Calculated properties

Compound, Space group, System, Functional, Remark, Result
AgGeSc, "P-6m2, #187", "Al at the Ge position, substituted fraction x = 1/12", r2SCAN+SOC, -, electronic DOS in a window of about ±0.4 eV centered on the Fermi energy 0.265 states/eV per atom
GaY9Zn2, "Cmmm, #65", -, HSE, -, polycrystalline longitudinal sound velocity 4.361 km s⁻¹; S-wave velocity of the polycrystalline material 2.591 km s⁻¹; Debye characteristic temperature from elastic data 278.9 K
Y3PtAl3Si2, P-62m, "(10-10) surface, 17.8 Å film", GGA-PBEsol, -, vacuum work function 2.97 eV
sigma-Ni2O7P2(010) slab, "P2_1/c, #14", t_film = 9.8 Å, BEEF-vdW, not the ground state, valence band maximum below the vacuum level 7.00 eV
GeIrMgRu(110) slab, "F-43m, #216", t_film = 8.5 Å, r²SCAN, -, vacuum work function 4.44 eV
Ga2In3PSb4(100) slab, "Imm2, #44", t_film = 8.8 Å, GGA-PBEsol, -, computed band-gap energy 0.49 eV
Ag3PSe4, Pmn21, "Ti substituting for P, 1 in 4", r²SCAN, -, "lattice parameter a 7.970 Å; b 7.355 Å; unit cell dimension c 6.698 Å; ⟨dNN⟩ (dopant site, 4-fold coordination) 2.397 Å; lattice volume change on a per-atom basis 0.669 %"
orthorhombic LaO3Y(001) slab, "Pnma, #62", t_film = 5.8 Å, HISS, doubtful: it includes the strain energy of another functional's geometry, surface energy 1.27 J/m2
PdAuAg, C2, -, BEEF-vdW, -, electronic DOS in a window of about ±0.2 eV centered on the Fermi energy 0.309 states/eV per atom
Ag3AuMg2Y2, "I4mm, #107", -, MACE-MPA-0 (machine-learned potential), -, formation enthalpy -0.40 eV atom⁻¹
AlGeSc, -, "(100) thin film, about 8 Å thick, orientation given in the ordered crystal's axes, with thallium in place of the outermost aluminum", HSE, -, electronic DOS in a window of about ±0.2 eV centered on the Fermi energy 0.374 states/eV per atom
Ag2Ba2Se5Th, "C2/m, #12", "La at the Ba position, substituted fraction x = 1/6", HSE, -, computed widest gap in the density of states around EF 1.362 eV; computed energy of the lowest unoccupied state relative to the highest occupied state 0.000 eV
NiSi2, "Fm-3m, #225", "neutral vacancy on the Si sublattice, calculated in a cell of 24 atoms", GGA-PBEsol, -, electronic DOS in a window of about ±0.4 eV centered on the Fermi energy 0.276 states/eV per atom
NSc2, "R-3m, #166", -, SevenNet-0 (machine-learned potential), -, cell volume per atom 16.2 Å³ per atom
GaInSe3, "C2/m, #12", -, r²SCAN, -, electron effective mass 0.15 mₑ
Ga2Gd(11-20) slab, "P6/mmm, #191", t_film = 4.2 Å, HSE12s, -, electronic DOS in a window of about ±0.2 eV centered on the Fermi energy 0.750 states/eV per atom; spin polarization P close to the Fermi level 6.21 %; maximum local spin moment 7.277 μ_B